First-principles data

[r2SCAN+U] sodium cobalt oxide Na₄CoO₃ (space group Cc, monoclinic), (001)-oriented surface (remark: with the NH3 split): NH₃ adsorption energy (ΔE_ads) at a cationic metal or metalloid center = -0.99 eV
[r²SCAN] Cu₃AsTe₄ (space group I4̄2m, tetragonal): theoretical density = 6.08 g cm⁻³, formation energy ΔE_cp relative to the most competing phases = 7 meV/atom, cohesive energy E_c = 3.02 eV/atom, density of states at the Fermi energy = 0.29 per eV per atom